DFT-r2SCAN run on CSbSc₂ (No. 166) finished: permittivity at 633 nm (ε1) = -0.86, permittivity at 633 nm (ε2) = 12